Calculated properties

clean Cu(111) surface, reaction Ru(EtCp)2 → C14H17Ru* + H* (by C-H scission; Ru(EtCp)2 = bis(ethylcyclopentadienyl)ruthenium) at a full inhibitor layer of butanethiol (bound by BuSH → C4H9S* + ½ H2; 6.1 per nm²), less one molecule per cell,, surface cell area 1.48 nm² / optB88-vdW//r2SCAN+rVV10 (remark: not checked against measurements; an unconfirmed saddle) / transition-state energy (relative to the separated reactants): 1.60 eV / activation barrier (from the adsorbed state): 2.63 eV / shift of the transition-state energy by the inhibitor (inhibited less uninhibited surface, each at its best site): 1.43 eV